First-principles data

Crystal & Space group & Case & Method & Remark & Result \\
\hline
Al3Ga2PAs4 & Imm2 & at 0.5 GPa & r2SCAN & without LO-TO splitting & highest Γ-point phonon frequency 429 cm⁻¹ \\
BaRhAl6 & P4/mmm & - & r2SCAN & - & enthalpy of formation -0.5 eV per atom \\